First-principles data

A loss peak (mostly the O-H stretch of weakly hydrogen-bonded OH bonded to Si) in the infrared difference spectrum (after less before, reacting groups only, field normal to the surface, 20 cm-1 line width) of the step O-HfCl3* + tBuOH → O-HfCl2(OtBu)* + HCl (earlier: HfCl4 binds at O-H and loses Cl as HCl) on α-cristobalite SiO2(101) with 4.9 single silanols per nm² (1.6 nm² cell) was studied in r2SCAN+rVV10 (remark: not checked against measurements; the product may have lower forms), where its integrated IR intensity of a single line as high as the loss peak, per cell equals 2.7 km/mol.